Calculated properties

Compound & Symmetry & Case & Functional & Remark & Result \\
\hline
ordered Hf$_{0.5}$Zr$_{0.5}$O$_2$ & Pc & Rh at the Hf position, overall spin moment 0 μB when the defect charge is -1, 1 μB when it is -2 & HISS & from an extrapolated curve; such barriers missed their lab check, and real ones can be far lower & classical barrier for electron capture at charge state -1 (configuration-coordinate diagram) 0.10 eV \\
F-43m ZnTe containing 2.8×10²⁰ cm⁻³ of Ga_Zn defects (1.56% of Zn sites) & - & periodically repeated neutral impurity, at the pure host's r2SCAN+rVV10 lattice constants, SOC not included & TASK on r2SCAN geometries & not checked against measurements & energy of the L valley above the CBM (undoped) 0.262 eV; doping shift ΔE$_L$ − ΔE$_c$ of the CB valley at L relative to the band edge -0.015 eV \\
one extra H2O molecule (intact or dissociated into two OH groups) in low-density a-InGaZnO$_4$ (5.53 g/cm³) & - & at a site beside a void where it rests at charge 0 as two hydroxyls, with O bonded to Zn at 1.96 Å, Zn at 2.00 Å, Zn at 2.02 Å, and O bonded to Zn at 2.00 Å, In at 2.11 Å, Fermi level at the conduction band minimum, against water vapour & DFT-r2SCAN & a learned potential made the glass; not checked against measurements, and a related check on crystals missed; without dispersion; one site in one model; includes a lasting rearrangement of the glass & formation energy of the defect in the 0 charge state -1.90 eV \\
quartz (silicon dioxide) & P3$_2$21 & Ga at the Si position next to Ge at the Si position, charge 0, spin 1/2, about C1 symmetry, nucleus: O with 1 Si at 1.62 Å and 1 Ge at 1.71 Å, 2.8 Å from the atom with the most spin & DD-PBE0 on HSE06 geometries & HSE06, which gave the structure, may spread the hole too far & ¹⁷O isotropic hyperfine coupling constant -0.76 MHz; uniaxial hyperfine constant b of the oxygen-17 nucleus (A∥ = a + 2b) -4.80 MHz; nuclear quadrupole coupling constant of ¹⁷O -7.19 MHz; net unpaired spin inside the atomic Voronoi polyhedron 0.022 electrons \\
the aqueous cleavage of the Si-Si bond of SiH2(NH2)-SiH3 (a cluster model of silicon-rich nitride) by water & - & 3 further explicit waters, in pure water, associative path & DLPNO-CCSD(T)/CBS//B3LYP-D4 plus ωB97M-V/SMD solvation & this method missed its lab check; the change with temperature is unreliable & lg(k/s⁻¹) per bond from Eyring theory in pure H2O at 80 °C -0.9; lg(k/s⁻¹) per bond from Eyring theory in pure H2O at 160 °C 0.1 \\
gaseous hfac & - & name: the neutral radical of the hexafluoroacetylacetonato ligand & G0W0@ωB97X-D3(BJ)//ωB97X-D3(BJ) & not checked against measurements & vertical ionization energy from occupied level 13 (counted from the HOMO, degenerate levels as one) 17.1 eV; vertical ionization energy from occupied level 14 (counted from the HOMO, degenerate levels as one) 17.5 eV; vertical ionization energy from occupied level 15 (counted from the HOMO, degenerate levels as one) 17.5 eV; vertical ionization energy from occupied level 16 (counted from the HOMO, degenerate levels as one) 18.3 eV; vertical ionization energy from occupied level 17 (counted from the HOMO, degenerate levels as one) 19.9 eV; vertical ionization energy from occupied level 18 (counted from the HOMO, degenerate levels as one) 21.0 eV \\
CoCl2(10-14) with one added CoCl2 unit & - & reaction Co(N2H4)* + N2H4(g) → Co(N2H4)2* at the added Co atom (originally bonded to 4 Cl), 1.49 nm² cell & rev-vdW-DF2//r2SCAN+rVV10 & not checked against measurements; its electronic state is in doubt & ΔE$_{uptake}$ of the ligand -1.32 eV \\
Ti-doped Zn$_2$SnO$_4$ (P$_{4122}$), 12.5% Ti_Sn, 1.5×10²¹ cm⁻³ & - & periodically repeated neutral dopants, lattice constants fixed at the undoped r2SCAN values, no SOC & HSE06 on r2SCAN geometries & not checked against measurements & centre of the Ti d level in the conduction band measured from the top of the valence band 4.91 eV; lowest energy of the titanium d level in the conduction band, referenced to the top of the valence band 4.70 eV; high-energy edge of the titanium d level in the conduction band, measured from the top of the valence band 5.07 eV; fractional occupation of the Ti d level in the conduction band 0.0 %; Ti character of the Ti d level in the conduction band 76 % \\